Calculated properties

crystal; symmetry; theory; remark; ΔH_mix relative to TiVN (P4/nmm) and TiTaN (P4/nmm) [meV per atom]
Ti₄Ta₃VN₄; I4mm, No. 107; r2SCAN; doubtful: the cell and its end members may not have kept one structure; 53.84